Simulation summary

According to r²SCAN+rVV10, the (110) surface of antiperovskite La3InN (Pm-3m) has a surface energy of 1.2 J/m2. At the DFT-r2SCAN level, the (0001) surface plane of Ge2Pb7Te10 (#166) shows a surface energy of 0.1 J/m2.